First-principles data

Formula; Space group; Case; Theory; Remark; Result
Ta₂TiC₃; Pmmm, #47; -; vdW-DF3-opt1; -; density of electronic states g(E) within roughly 0.4 eV on either side of the Fermi level 0.318 states/eV per atom
AuAg₂In; P4/mmm, #123; Neᵢ⁰ defect, 32-atom cell, from the pure elements; PET-OMat-S (machine-learned potential); -; ΔEf 2.70 eV
ScRh₄Ga₃; R3̄m, #166; Va_Sc⁰ defect, 32-atom cell, from the pure elements; GGA-PBEsol; -; ΔEf 2.88 eV
Mg₂ZnN₂; C2/m, #12; Cuᵢ⁰ defect, 40-atom cell; r²SCAN; -; maximum host-atom displacement Δr_max 0.177 Å
Ga₈PAs₄Sb₃; Cm, #8; Va_Sb⁰ defect (site 3 of 3), 32-atom cell, from the pure elements; LDA; doubtful: it includes the strain energy of another functional's geometry; ΔEf 2.79 eV
delafossite PtCoO₂; -; F_O defect, 1 in 14; r²SCAN; -; energy of substitution 1.13 eV
AlGaS₃; Cc, #9; -; SevenNet-0 (machine-learned potential); -; "transverse wave speed cT in a polycrystalline solid 2.424 km s⁻¹; Debye temperature from elastic constants 273.9 K"
MgZnSi₂O₆; C2/c, #15; -; r²SCAN-L; -; electron band mass 0.49 mₑ
Ga₆Al₄P₈SbAs; Pm, #6; -; GGA-PBEsol; -; electron band mass 0.17 mₑ
Au₂Ag₇Ga₂(010); C2/m, #12; 4.0 Å film; r²SCAN+SOC; doubtful; density of electronic states g(E) within roughly 0.2 eV on either side of the Fermi level 0.366 states/eV per atom
Sc₆As₅Te; C2/m, #12; Y_Sc defect (site 2 of 2), 1 in 18; r²SCAN; -; "a 6.822 Å; b 11.79 Å; c 6.816 Å; average distance from the dopant site to its 6 nearest neighbors 2.861 Å; relative variation of the volume per atom 1.108 %"
LaAu₁₀Ag₂; P1̄, #2; Li_Ag defect, 1 in 4; r²SCAN; -; "a 5.518 Å; b 7.278 Å; c 7.182 Å; average distance from the dopant site to its 10 nearest neighbors 2.725 Å; relative variation of the volume per atom -1.256 %"
MnFe₂Sn; R3̄m, #166; Va_Sn⁰ defect, 32-atom cell; r²SCAN; -; "density of electronic states g(E) within roughly 0.4 eV on either side of the Fermi level 0.723 states/eV per atom; spin polarisation of the electronic states near the Fermi level -24.42 %; total magnetic moment per cell 33.88 μ_B; largest single-site spin moment (m_max) 3.783 μ_B"
Hf₂NiAs; P2₁/m, #11; -; OFR2; -; density of electronic states g(E) within roughly 0.4 eV on either side of the Fermi level 0.636 states/eV per atom
Ca₂AgZn₃Sn₄; C222, #21; Bi_Sn defect (site 3 of 3), 1 in 12; GGA-PBEsol; -; "a 6.369 Å; b 6.362 Å; c 11.49 Å; average distance from the dopant site to its 5 nearest neighbors 2.847 Å; relative variation of the volume per atom 1.070 %"
orthorhombic CsAgCl₂(001); -; 8.3 Å film; HSE; -; E_vac − E_VBM 6.41 eV